Simulation summary

formula, symmetry, case, method, result
BeSc2P2Se, P-6m2, -, r2SCAN, cell volume per atom 22.3 Å3/atom
Au₂Y, I4/mmm, -, PBEsol, computed band gap 0.00 eV
Mn₄HfSc, F-43m, -, PBE, D(E) averaged from about 0.2 eV below to about 0.2 eV above EF 1.078 states/eV per atom; spin polarization ratio near the Fermi energy 45.59 %; maximum atom-resolved spin moment 0.703 μB
HfW2N3, P2/m, at 2.5 GPa, PBE, computed band gap 0.00 eV